Calculated properties

As2Se3 (C2/m), Rh-on-As substitution (Rh_As) (6-fold site), 1 in 12 by MACE-MPA-0+D3(BJ) (machine-learned potential) => substitutional energy -0.91 eV
InGaZnO4 (R3m), Li-on-Ga substitution (Li_Ga), 1 in 7 by r2SCAN meta-GGA => substitutional energy 3.75 eV
Si2GeSn (Fmm2), Co-on-Si substitution (Co_Si), 1 in 16 by HSE06 hybrid DFT (remark: doubtful) => substitutional energy 1.85 eV
Cu3Sn (P63/mmc), Mo-on-Sn substitution (Mo_Sn), 1 in 6 by DFT (PBEsol) => substitutional energy 2.17 eV
reidite (ZrSiO4) (I41/a), As substituting for Si, 1 in 4 by GAM (remark: doubtful: it includes the strain energy of another functional's geometry) => substitutional energy 5.84 eV
TaNbRu4Rh2 (P4/mmm), W-on-Nb substitution (W_Nb), 1 in 4 by optPBE-vdW (remark: doubtful: it includes the strain energy of another functional's geometry) => substitutional energy 0.62 eV
CaGe2O5 (Pbam), Fe-on-Ge substitution (Fe_Ge) (6-fold site), 1 in 8 by r2SCAN meta-GGA (remark: doubtful) => substitutional energy 1.70 eV
GeC (P3m1), N substituting for C (site 4 of 5), 1 in 15 by DFT (PBEsol) => substitutional energy 0.19 eV
HfZr2TiSi8 (Amm2), Ta-on-Zr substitution (Ta_Zr), 1 in 8 by r²SCAN+SOC (remark: doubtful: it includes the strain energy of another functional's geometry) => substitutional energy 1.30 eV
PdZn7 (Fm-3m), Mg substituting for Zn (next to 12 Zn), 1 in 28 by PET-OMat-S (machine-learned potential) => substitutional energy -0.02 eV
Ag2Te2O7 (Imma), Nb substituting for Te (site 2 of 2), 1 in 8 by optB88-vdW (remark: doubtful: it includes the strain energy of another functional's geometry) => substitutional energy -7.63 eV
Ga6NP3As2 (Pm), Zn-on-Ga substitution (Zn_Ga) (site 5 of 6), 1 in 12 by SevenNet-0 (machine-learned potential) => substitutional energy 0.03 eV
Sc2Pd2Ag (P4/mbm), Ni substituting for Pd, 1 in 12 by DFT (PBEsol) => substitutional energy 0.66 eV
ScRh4Ga3 (R-3m), Ni-on-Rh substitution (Ni_Rh) (8-fold site), 1 in 16 by DFT (PBEsol) => substitutional energy 0.92 eV
MoNi5 (F-43m), Nb-on-Mo substitution (Nb_Mo), 1 in 4 by DFT (PBEsol) => substitutional energy -1.40 eV
D022 NbPd3 (I4/mmm), Li-on-Pd substitution (Li_Pd) (site 2 of 2), 1 in 27 by r2SCAN meta-GGA => substitutional energy 0.75 eV